DFT results

Si-doped GaAs (F-43m, 6.9×10²⁰ cm⁻³, 3.12% of Ga sites substituted), without spin-orbit coupling, periodic arrangement of neutral dopant atoms, undoped bulk r2SCAN cell dimensions / LAK on r2SCAN geometries (remark: the same calculation in HSE06 missed its lab check) / Burstein–Moss shift ΔEBM (undoped host, rigid bands, same electron concentration): 0.644 eV / Drude effective mass of the dopant-free host with as many conduction electrons, modelled with rigid bands: 0.212 m0 / unscreened plasma frequency ħω_p (rigid-band model of the undoped host, same electron density): 2.11 eV
Be-doped GaAs (F-43m, 8.1×10²⁰ cm⁻³, 3.7% of Ga sites substituted), without spin-orbit coupling, periodic arrangement of neutral dopant atoms, undoped bulk r2SCAN cell dimensions / TASK on r2SCAN geometries (remark: the same calculation in HSE06 missed its lab check) / band-filling shift of the absorption edge for as many holes in the rigid bands of the dopant-free host: 0.465 eV / optical effective mass of the undoped host at the same hole concentration in the rigid-band approximation: 0.404 m0 / unscreened plasma energy Ep for an equal density of holes in the frozen band structure of the undoped crystal: 1.67 eV
In2O3 in the Ia-3 structure with 2.08% substitution of O by H (9.5×10²⁰ cm⁻³), without spin-orbit coupling, periodic arrangement of neutral dopant atoms, undoped bulk r2SCAN cell dimensions / DFT-r2SCAN (remark: the same calculation in HSE06 missed its lab check) / Burstein–Moss shift ΔEBM (undoped host, rigid bands, same electron concentration): 1.221 eV / Drude effective mass of the dopant-free host with as many conduction electrons, modelled with rigid bands: 0.389 m0 / unscreened plasma frequency ħω_p (rigid-band model of the undoped host, same electron density): 1.84 eV
Zn-site-doped ZnO (P63mc, [B]/([B]+[Zn]) = 2.78%, N_B = 1.2×10²¹ cm⁻³), without spin-orbit coupling, periodic arrangement of neutral dopant atoms, undoped bulk r2SCAN cell dimensions / TASK on r2SCAN geometries (remark: the same calculation in HSE06 missed its lab check) / Burstein–Moss shift ΔEBM (undoped host, rigid bands, same electron concentration): 1.281 eV / Drude effective mass of the dopant-free host with as many conduction electrons, modelled with rigid bands: 0.460 m0 / unscreened plasma frequency ħω_p (rigid-band model of the undoped host, same electron density): 1.88 eV